DFT results

BEEF-vdW, on RPBE's structures gives a (01$\bar{1}$5)-oriented ZrHf$_{2}$N$_{2}$ surface (R$\bar{3}$m) an E$_{ads}$(O) from BEEF-vdW of -3.64 eV. BEEF-vdW, on RPBE's structures gives a (001)-oriented Pd$_{7}$Se$_{4}$ surface (P2$_{1}$2$_{1}$2) an E$_{ads}$(O) from BEEF-vdW of 1.51 eV, a BEEF-vdW adsorption energy of OOH of 3.90 eV and a BEEF-vdW adsorption energy of O relative to that of OOH of -2.39 eV. BEEF-vdW, on RPBE's structures gives a (0001)-oriented surface of Fe$_{2}$Si (diiron silicide) (P$\bar{3}$m1) an E$_{ads}$(O) from BEEF-vdW of -0.45 eV. BEEF-vdW, on RPBE's structures gives a (0001)-oriented NiSr$_{2}$Si surface (R3m) an E$_{ads}$(O) from BEEF-vdW of -2.07 eV. BEEF-vdW, on RPBE's structures predicts that a (001)-oriented GaCoMn$_{2}$ surface (Imm2) has an E$_{ads}$(O) from BEEF-vdW of -1.02 eV, an E$_{ads}$(N) from BEEF-vdW of -1.00 eV and a nitrogen adsorption energy minus oxygen adsorption energy with the BEEF-vdW functional of 0.02 eV. BEEF-vdW, on RPBE's structures predicts that a (010)-oriented Sc$_{7}$Sb$_{2}$Te$_{2}$ surface (Imm2) has an E$_{ads}$(O) from BEEF-vdW of -3.79 eV. BEEF-vdW, on RPBE's structures predicts that a (010)-oriented MoNb surface (Cmmm) has an E$_{ads}$(O) from BEEF-vdW of -2.09 eV, an E$_{ads}$(N) from BEEF-vdW of -1.72 eV and a nitrogen adsorption energy minus oxygen adsorption energy with the BEEF-vdW functional of 0.37 eV. BEEF-vdW, on RPBE's structures gives a (11$\bar{2}$0)-oriented NiHf$_{6}$Sb$_{2}$ surface (P$\bar{6}$2m) an E$_{ads}$(O) from BEEF-vdW of -3.55 eV. BEEF-vdW, on RPBE's structures predicts that the (021) surface of YPdSi (Pmmn) has an E$_{ads}$(O) from BEEF-vdW of -1.99 eV. BEEF-vdW, on RPBE's structures gives a (11$\bar{2}$3)-oriented Ti$_{3}$N$_{2}$ surface (R$\bar{3}$c) an E$_{ads}$(O) from BEEF-vdW of -2.84 eV. BEEF-vdW, on RPBE's structures gives a (010)-oriented Ni$_{5}$O$_{12}$As$_{2}$ surface (C2/m) (remark: relaxed again to a volume 10% larger than its try's) an E$_{ads}$(O) from BEEF-vdW of 2.21 eV. BEEF-vdW, on RPBE's structures predicts that the (001) surface of ZrCuSiAs (P4/nmm) (slab: large) has an E$_{ads}$(O) from BEEF-vdW of 0.21 eV.